First-principles data

With ωB97M-V//ωB97X-D3(BJ), we obtain for PO(OH)⁻(g) → PO⁻(g) + OH(g) (remark: not checked against measurements) a dissociation energy at 0 K of 4.00 eV. With DD-PBE0 on HSE06 geometries, we obtain for substitutional chromium on the gallium site (Cr(Ga)) in β-Ga2O3 (charge 0, spin 3/2, on the Ga site with 6 O at a mean 2.00 Å, about Cs symmetry, nucleus: Cr with 6 O at 1.96 to 2.04 Å, part of the defect and with the most spin) (remark: not checked against measurements; the sign means little, as η is near 1) a ⁵³Cr quadrupole coupling constant of 4.54 MHz. Calculations on oxygen vacancy defect in an amorphous HfO2 capacitor with top and bottom TiN(001) electrodes and 5.2 more oxygen atoms per nm² (mixed Hf/Ti site (1 Hf, 1 Ti), 2.1 Å from the electrode's outermost plane at interface 1, 8.6×10¹³ cm⁻²) with HSE06 (remark: one site in one model; not checked against measurements) yield an E_f at the electrode's EF (O2 molecule reference) of 3.33 eV, an energy to scavenge this O into the electrode by exchange with an inner N, which moves towards or into the interface (ΔE < 0 favourable) of 4.00 eV and a ΔE for O transfer from this site to the nearest interface (negative = exothermic) of 1.78 eV. With PBEsol on rescaled r2SCAN geometries, we obtain for the Mo_Cu-O_i pair in cubic Cu (Fm-3m, No. 225) (108-site supercell, pair separation 1.90 Å, 3 common host neighbors, O coordinated by 3 Cu) (remark: not checked against measurements) a pair binding energy (positive when binding is favorable) of 0.466 eV.